{"formula": "SiC", "sg": "P63mc", "case": "Mo_Si at an a-type edge threading dislocation, 4H polytype, b = 1/3⟨11-20⟩, line direction [0001], slip plane (1-100), lowest-energy core found, defect spacing 10.1 Å along the line", "xc": "dielectric-dependent r2SCAN hybrid on r2SCAN geometries", "remark": "the same calculation in r2SCAN missed its lab check in Si; may not be converged with the cell's size; a better reconstructed core would probably bind less", "dislocation binding energy of the defect with charge 0, positive if attractive [eV]": 3.70}
{"formula": "Si", "sg": "Fd-3m", "case": "S replacing Si at a full screw dislocation, Burgers vector 1/2⟨110⟩, line along ⟨110⟩, core structure: glide set, reconstructed with a double period, one defect per 15.4 Å of line", "xc": "r2SCAN", "remark": "this method missed its lab check; the clean core has a lower form, which was corrected for", "dislocation binding energy for a Fermi level 0.21 eV above the valence band maximum, positive if attractive [eV]": 1.21, "dislocation binding energy for a Fermi level 0.57 eV above the valence band maximum, positive if attractive [eV]": 1.54}